DFT results

[rVV10] C12H4N2Te2 [P-1] (remark: without LO-TO splitting): highest Γ-point phonon frequency = 3170 1/cm